Simulation summary

With r2SCAN with half a core hole, we obtain for an O atom (neighbours Ga at 1.89 Å (which has 4 O), Ga at 1.90 Å (5 O), In at 2.08 Å (6 O)) in InGaZnO4 in the amorphous phase (melt-quench model no. 2, without defects, 1 eV smearing, energy calibration from the experimental ZnO peak position) (remark: not checked against measurements; a learned potential made the glass) a cross section at the 1st of 2 maxima in the O K-edge NEXAFS spectrum of 1.27 Mb and a maximum cross-section σ_max of O K-edge absorption peak 2 of 2 of 0.98 Mb.